The (101) surface plane of CuAl2Se4 in I-42m (9.5 Å thick layer) was studied in optB86b-vdW, where its density of electronic states g(E) within roughly 0.2 eV on either side of the Fermi level equals 0.782 states/eV per atom.
Within DFT-HSE06, the point defect Mg_Si in monoclinic strontium orthosilicate (1/4 substitution) is found to have a calculated largest gap near EF of 3.299 eV, a calculated energy separation between the highest filled and lowest empty states of 2.134 eV, a M_tot per cell of 2 μ_B and a maximum site-projected spin moment of 0.670 μ_B.
The point defect Ti_V (site 2 of 2) in V4InC2As in P-6m2 (1/16 substitution) was studied in DFT-r2SCAN, where its density of electronic states g(E) within roughly 0.4 eV on either side of the Fermi level equals 0.590 states/eV per atom.
Within r2SCAN+rVV10, Fe substituting for Zn (site 2 of 3) in HgZn3Se2Te2 in R3m (1 in 12) is found to have a maximum site-projected spin moment of 3.389 μ_B.